Compound & Symmetry & Case & Method & Remark & Result \\
\hline
CsCl-type NiMn & - & - & AM05 & - & magnetic moment 2.17 μB per atom \\
SrPtGe3 & I4mm & (100) surface, 4.5 Å film & r2SCAN & - & average nearest-neighbor distance ⟨dNN⟩ 2.657 Å; height difference between the highest and lowest nuclei in the film 3.040 Å; shortest interatomic distance 2.468 Å \\
barium silicide & P4_332 & point defect Ce_Ba, on 1 of 8 sublattice sites & PBEsol & doubtful: the moment doesn't fit the electron count, so bands are partly filled on this k-mesh & total spin magnetic moment of the cell 0.802 μB; max. atomic spin moment ms 0.872 μB \\
SrCuSF & P4/nmm & point defect Bi_S, on 1 of 8 sublattice sites & DSH & - & computed gap between the highest occupied and lowest unoccupied levels 0.000 eV; max. atomic spin moment ms 0.227 μB \\